trigonal GeC [P3m1] | LDA | hole effective mass m$_h$* harmonically averaged over directions: 0.490 m_0
PbSe, sheet, +2% biaxial strain in its plane | GGA-PBEsol | hole effective mass m$_h$* harmonically averaged over directions: 0.135 m_0 | strain energy: 8.864 meV per atom | mean normal membrane stress (tension positive): 1.490 N/m
orthorhombic Be$_2$ZnF$_6$ [C222], +1.6% (001) biaxial strain | r²SCAN | hole effective mass m$_h$* harmonically averaged over directions: 4.047 m_0 | strain energy: 0.749 meV per atom | average in-plane normal stress (+ tensile, − compressive): 0.655 GPa
tetragonal Pb$_2$ZrTiO$_6$ [P4mm], -3.6% (100) biaxial strain | GGA-PBE | hole effective mass m$_h$* harmonically averaged over directions: 0.487 m_0 | strain energy: 18.75 meV per atom | average in-plane normal stress (+ tensile, − compressive): -6.155 GPa
monoclinic Ag$_2$PbO$_2$ [C2/c], under uniaxial strain of -3% in the [100] direction | WC (remark: doubtful) | hole effective mass m$_h$* harmonically averaged over directions: 0.958 m_0
Y3TaO7 [C2221], -1% uniaxial strain along [010] | GGA-PBEsol | hole effective mass m$_h$* harmonically averaged over directions: 1.880 m_0 | strain energy: 1.054 meV per atom | longitudinal stress in uniaxial tension (+) or compression (−): -2.403 GPa
monoclinic Al$_2$Zr$_2$O$_7$ [C2/m], under an applied pressure of 8 GPa | r²SCAN | hole effective mass m$_h$* harmonically averaged over directions: 1.598 m_0
rhombohedral Li$_2$CdZnF$_6$ [R3] | vdW-DF2 (remark: doubtful) | hole effective mass m$_h$* harmonically averaged over directions: 3.972 m_0
MgCdZn2Se4 [P3m1] | LDA | hole effective mass m$_h$* harmonically averaged over directions: 0.372 m_0
trigonal CdZnS$_2$ [P3m1] | TPSS | hole effective mass m$_h$* harmonically averaged over directions: 0.442 m_0
Tl4V2O7 [P-3m1] | PW91 | hole effective mass m$_h$* harmonically averaged over directions: 0.709 m_0
orthorhombic Pb$_3$Zr$_2$TiO$_9$ [Amm2], under an applied pressure of 4 GPa | GGA-PBE | hole effective mass m$_h$* harmonically averaged over directions: 0.555 m_0